| Compound | Case | Functional | Remark | Energy of the activated complex relative to the reactant in the gas phase [eV] |
|---|---|---|---|---|
| reaction RuCp2* → Ru(Cp)* + (Cp)* on Ru(0001) precovered with 10.1 H per nm² | surface cell area 1.59 nm² | r2SCAN+rVV10//rev-vdW-DF2 | the same calculation in rev-vdW-DF2 missed its lab check on clean surfaces' barriers; the search may have missed a lower arrangement of the layer; DFT didn't follow the whole path | 0.24 |
| H abstraction from H$_2$O* to give OH* and H* on Mo(110) bearing 1.7 PhEt per nm² | 1.75 nm² cell, PhEt: ethylbenzene | r2SCAN+rVV10//rev-vdW-DF2 | the same calculation in rev-vdW-DF2 missed its lab check on clean surfaces' barriers; the search may have missed a lower arrangement of the layer; any barrier to entering the layer is left out | -0.17 |